{"formula": "clean Ru(0001)", "case": "reaction [C2H3O2]* + Ru(C6H6)(chd) → [C2H3O2]Ru(C6H6)* + chd (Ru(C6H6)(chd) = (benzene)(1,3-cyclohexadiene)ruthenium) at a full inhibitor layer of acetic acid (bound by AcOH → C2H3O2* + ½ H2; 7.6 per nm²), less one molecule per cell,, 1.57 nm² of surface per supercell", "xc": "r2SCAN+rVV10", "remark": "not checked against measurements", "overall reaction energy, separated reactants to separated products [eV]": 2.51}
{"formula": "clean Mo(110)", "case": "reaction [C8H17S]* + MoCl5 → Cl* + [C8H17S]MoCl4* at a full inhibitor layer of 1-octanethiol (bound by OctSH → C8H17S* + ½ H2; 5.9 per nm²), 1.54 nm² of surface per supercell", "xc": "optB88-vdW//r2SCAN+rVV10", "remark": "not checked against measurements", "overall reaction energy, separated reactants to separated products [eV]": 2.02}